First-principles data

Crystal	Space group	Case	Method	Remark	Result
gaseous Sn(vinyl)3	-	name: trivinyltin	ωB97X-D3(BJ)	-	Hirshfeld charge of the tin atom 0.37 e; Hirshfeld charge on each vinyl ligand -0.12 e; Hirshfeld ρ_s(Sn) 0.71; Hirshfeld spin population on each vinyl ligand 0.10
otherwise bare Si(001)-2×1	-	band of the Si-H stretch of SiH bonded to Ge and two Si (one mode per cell) at the reacting site after the step SiH2* → SiH* + H* (bridging neighbouring atoms of two dimers in one row (Si and Ge)), computational cell 2.4 nm² in area	rev-vdW-DF2	the product may have lower forms	harmonic wavenumber 1990 cm⁻¹
amorphous oxide of In and Ga in the atomic ratio 2:1	-	In atom (bonded to 5 O and 1 H; to 5 O without the defect; 2.20 Å from the defect) at interstitial H (charge -1; as H on metal; nearest metals In at 1.8 Å, In at 2.2 Å, In at 2.5 Å, In at 3.0 Å and In at 3.2 Å)	r2SCAN	such values missed their lab check, which had only other elements; a learned potential made the glass; usually not the lowest form at this charge; includes a lasting rearrangement of the glass	¹¹⁵In quadrupolar coupling constant C_Q 139 MHz; asymmetry parameter of the nuclear quadrupole interaction 0.45
first transition state for cleavage of the Si–O bond in the SiO2 cluster model Si(OSiH3)2Cl-OSiH3 by OH⁻ in aqueous solution	-	3 further explicit waters, etchant at 1 mol/L, associative path; at this point: Si-O forms and H transfer	ωB97M-V/SMD//B3LYP-D4	-	Si-O WBO (bond to leaving group) 0.66; IAO charge on the central Si atom 1.73 e; IAO atomic charge on the departing O atom -1.02 e; WBI(Si–O, forming) 0.19
monoclinic (P21/c) ZrO2 with Sr on 6.25% of the cation sites and compensating vacancies on 3.12% of the O sites	-	stress-free, one quasi-random Zr30Sr2O62 cell	r2SCAN+rVV10	-	density ρ 5.683 g/cm^3; effective polar optical phonon frequency 324 cm⁻¹
magnesium oxide (MgO)	-	cobalt dopant on a magnesium site, charge q = 0, 2S = 3, n_def = 1×10²⁰ cm⁻³	r2SCAN + T-matrix and Boltzmann transport	this method missed its lab check; leaves out scattering by the defect's spin or reorientation	decrease in the lattice contribution to the thermal conductivity at 300 K 15 %; defect-induced thermal resistivity at 300 K 3.3 m K/kW
otherwise H-terminated Si0.75Ge0.25(001)-(2×1), coherently strained to Si (−1.0% strain)	-	reaction Ge2H6(g) → GeH3* + GeH3* (dissociative adsorption) at the two atoms of one dimer (bare Ge and bare Ge), slab model with a 2.36 nm² lateral cell	r2SCAN+rVV10	one random arrangement of the alloy	ZPE(TS) − ZPE(adsorbed state) -0.08 eV; ΔZPE of the transition state relative to the separated reactants -0.06 eV; zero-point correction to E_ads before reaction 0.01 eV
α-quartz silica	P3221, #154	silicon self-interstitial, total magnetic moment 0 μB for q = +4 and 1 μB for q = +3, metastable configuration at q = +3	HISS	one charge is never the lowest (negative U); an unsure charge correction; this method missed its lab check	(+4/+3) transition level above the valence band 3.87 eV; (+4/+3) transition level below the conduction band 5.10 eV